Computed values

Crystal & Case & Method & Remark & Segregation energy for the energetically preferred site, interstitial solute in bulk RuAl as reference (negative = stable segregation) [eV] \\
\hline
interstitial F at the coincidence interface of RuAl(110) with Ti(0001) & one solute atom per 1.26 nm², matched at 10:18 surface cells, rotated by 5.3°, Ti strained by -2.2% and -4.2% & RPBE & not checked against measurements; an idealized interface, with no sites tried inside the Ti; a lower, rearranged form isn't counted; it has slipped into the other material's first layer & -3.77 \\
interstitial H at the coincidence interface of RuAl(110) with O-terminated α-quartz SiO₂(0001) & areal solute density 1/1.26 nm⁻², commensurate 10:6 surface cells, θ = 0°, ε(SiO₂) = 1.1%, -1% & DFT-r2SCAN & not checked against measurements; an idealized interface, with no sites tried inside the SiO2; the partner has distorted; may not be fully relaxed; the host has moments that may be an artifact; the interface was relaxed in a higher electronic state & -1.17 \\